{"compound": "Sc4Ag3Al", "space_group": "P4/mmm", "method": "r²SCAN", "shear modulus μ [GPa]": 36.4, "Young's modulus (Y) [GPa]": 96.0, "ν": 0.32, "mass density [g/cc]": 5.56, "bulk modulus B [GPa]": 87.2, "universal anisotropy index A^U": 1.7}